Calculated properties

* W substituting for one Si atom in the outermost layer of the Si/Ti-terminated C54-TiSi<sub>2</sub>(131) surface, a < b < c setting: rev-vdW-DF2 vertical offset of W above the highest atoms of the clean substrate -0.20 Å, off-centre displacement of the tungsten atom 0.24 Å, nearest-neighbor W–Ti distance 2.53 Å, nearest-neighbor W–Si distance 2.62 Å, q<sub>Bader</sub>(W) -0.37 e, maximum displacement of the host atoms 0.16 Å